Calculated properties

crystal; space group; system; theory; remark; calculated Eg [eV]; experimental value
Sr3MgSe2S2; #99; superlattice with 4/4 periodicity; HSE06; -; 2.92; -
HgCdSSe; R3m; -; HSE06; -; 0.61; -
Cd4SeTe3; P3m1; -; SCAN; -; 0.66; -
Mn4Fe2Pb3Ge3; #47; superlattice with 1/1 periodicity; HSE06; -; 0.00; -
Co2AlSi2; #164; -; HSEsol; -; 0.00; -
Ba2HFI2; P21/m; 2 + 2 superlattice; HSE06@PBE; -; 4.44; -
Ba2SrMgSe2S2; #10; superlattice with 2/2 periodicity; HSE12; -; 3.01; -
K2Au4AsP; #7; superlattice with 2/2 periodicity; r2SCAN; -; 0.75; -
BaAuAs; #194; -; HSE06; -; 0.00; -
lautite (CuAsS); #62; -; HSE06; doubtful; 0.62; -
MgCdZnHgSe4; Pm; 2 + 2 superlattice; vdW-DF-C09; -; 0.64; -
Ti2Al3Pt3; #166; superlattice with 1/1 periodicity; PBEsol; -; 0.00; -
SbTeSe; #12; -; PBEsol; -; 0.27; -
ordered Zr0.5Ti0.5Se2; #12; -; HSE06+D3(BJ); doubtful: the gap is so narrow that the bands may be crossed or inverted; 0.14; -
K4ZnCdPbSn; Cm; -; r2SCAN+rVV10; -; 0.25; -
MgZnSe2; Cmmm; 1 + 1 superlattice; GLLB-SC; -; 3.30; -
TaAl2; #62; -; PBEsol; -; 0.00; -
Ta4ReWCr2; #25; -; HSE06; -; 0.00; -
chalcopyrite zinc tin arsenide; -; -; HSE06; -; 0.70; band gap 0.7 eV
Cs2AgCuTe2; P-6m2; -; LDA (VWN); -; 0.24; -
NbVSe4; #160; superlattice with 1/1 periodicity; rev-vdW-DF2; -; 0.00; -
CoNi; #129; superlattice with 2/2 periodicity; LDA; -; 0.00; -
HgGeBiSb; #81; superlattice with 2/2 periodicity; TPSS; -; 0.00; -
MnCr; #221; superlattice with 1/1 periodicity; BEEF-vdW; -; 0.00; -
Sc2IrNi; #225; -; HSE06; -; 0.00; -
ZrCr2Se; #63; -; MS2; "not the ground state; doubtful"; 0.00; -
Ca2Mg4Se3S3; #10; superlattice with 1/1 periodicity; DD-RSH-CAM; -; 3.93; -
ZrPtCuIn; P42/mmc; -; r2SCAN; -; 0.00; -
Ba2SbSnP; #11; -; HSE06; -; 0.21; -
Rb2SrCaAs2; #115; -; DD-r2SCANH; -; 2.23; -
V2IrRh; #65; superlattice with 2/2 periodicity; HSE06; -; 0.00; -
MoPd2; #139; -; optB88-vdW; -; 0.00; -